First-principles data

Crystal & Symmetry & Theory & E-modulus [GPa] \\
\hline
rhombohedral Cd₂AlAsS₂ & R3m & r2SCAN+rVV10 & 62 \\
trigonal Cu₃FeGaRh₃O₉ & P3m1 & r2SCAN+U & 142 \\